formula	symmetry	case	theory	remark	result
RuSi	Pm-3m	dissolved Ga, rich limits set by the pure elements or spontaneous vacancies, ignoring other compounds	PBEsol on r2SCAN geometries	the same calculation in r2SCAN missed its lab check; may not be converged with the cell's size; this route is in doubt	Ru-rich equilibrium activation enthalpy of diffusion via V_Ru, with its most stable site as the zero of energy 8.85 eV; equilibrium Ea for Si-vacancy-assisted diffusion from the ground-state site, Ru-rich 1.99 eV; equilibrium Ea for Ru-vacancy-assisted diffusion from the ground-state site, Si-rich 6.08 eV; Si-rich equilibrium activation enthalpy of diffusion via V_Si, with its most stable site as the zero of energy 2.91 eV
Ru2Al3	I4/mmm	Hf solute, chemical-potential range limited by precipitation of the pure elements or by vacancies forming spontaneously, without other compounds as competing phases	RPBE on r2SCAN geometries	the same calculation in r2SCAN missed its lab check; this route is in doubt	Ru-rich equilibrium activation enthalpy of diffusion via V_Ru, with its most stable site as the zero of energy 7.79 eV; equilibrium Ea for Al-vacancy-assisted diffusion from the ground-state site, Ru-rich 3.06 eV; equilibrium Ea for Ru-vacancy-assisted diffusion from the ground-state site, Al-rich 3.30 eV; Al-rich equilibrium activation enthalpy of diffusion via V_Al, with its most stable site as the zero of energy 4.18 eV